Simulation summary

Task: estimate the DFT (r2SCAN) result for Li2Cd2PSb in R3m, No. 160.
Answer: volume 22 Å³/atom